Formula	Case	Functional	Si–Si distance for the bond formed in the reaction, in the product [angstrom]	Length of the newly formed Cl-Si bond in the product [angstrom]
clean Si(001)-2×1	reaction SiCl4(g) → SiCl3* + Cl* (dissociative adsorption; the two halves go to the two atoms of one dimer) at whichever two nearby dimer atoms give the lowest path (bare Si and bare Si), 2.36 nm² cell	r2SCAN+rVV10	2.32	2.08